First-principles data

crystal, symmetry, system, functional, remark, result, lab value
Zr2As3Se, P4mm, "neutral As vacancy (5-fold site), 24-atom cell, from the pure elements", rVV10, doubtful: it includes the strain energy of another functional's geometry, formation energy 2.20 eV, -
simple cubic Se, Pm-3m, -, r²SCAN, -, electronic density of states near the Fermi level (within about 0.4 eV) 0.481 states/eV per atom, -
HfTi2WSi8, Pm, -, LDA, -, electronic density of states near the Fermi level (within about 0.4 eV) 0.408 states/eV per atom, -
SnGe2Si3C6, P-62m, -, rVV10, doubtful: the cell and its end members may not have kept one structure, energy relative to the composition-weighted average of GeSiC2 and SnSiC2 in their P-6m2 forms -27.76 meV atom⁻¹, -
Ba2RuSnO6, Fm-3m, -, PBE, -, formation enthalpy -1.91 eV per atom, -
CdInAlS4, R3m, -, PBE+D3(BJ), -, formation enthalpy -0.78 eV per atom, -
wurtzite GaN(10-10) slab, P63mc, film thickness 8.4 Å, PBE, -, valence band maximum below the vacuum level 5.66 eV, GaN (P63mc): ionisation energy 7.5 eV (p-type; sum of electron affinity and band gap)
SnSi5C3Ge3, Cm, "P-on-Ge substitution (P_Ge) (site 2 of 3), P doping level: 8.33%", PBE+D3, -, electronic density of states near the Fermi level (within about 0.4 eV) 0.138 states/eV per atom, -
TiGe2O6, C2, "(001) surface, 11.6 Å film", PBEsol, "doubtful: the cells may differ in a second way, such as a distortion that only some of them made, so their differences needn't come from the stated change", γ_surf 0.72 J/m², -
CoNiCuSn, P21/m, -, PBE, -, net magnetization 0.32 μB per atom, -
KHgSb, P63/mmc, "(11-20) surface, 4.8 Å film", MACE-MPA-0 (machine-learned potential), -, γ_surf 0.32 J/m², -
alpha-quartz SiO2(10-10) slab, P3121, film thickness 11.6 Å, HSE06@PBE, -, valence band maximum below the vacuum level 8.79 eV, SiO2 (amorphous): ionisation energy 9.4 eV
beta-Si3N4(0001) slab, -, film thickness 5.8 Å, PBE0@PBE, -, E_vac − E_CBM 2.99 eV, Si3N4 (amorphous): electron affinity 2 eV
Li2TaNbO6, R3, "Mo-on-Nb substitution (Mo_Nb), 1 out of 4", PBEsol, -, total magnetization of the cell 1 μ_B, -
Si2CGe, P3m1, "neutral Si vacancy (site 4 of 6), 36-atom cell", PBEsol, -, electronic density of states near the Fermi level (within about 0.4 eV) 0.163 states/eV per atom, -
GeSi5C5Sn, R3, "B-on-Si substitution (B_Si) (site 2 of 3), 1 out of 10", PBE+D3, doubtful: it includes the strain energy of another functional's geometry, energy of substitution 1.40 eV, -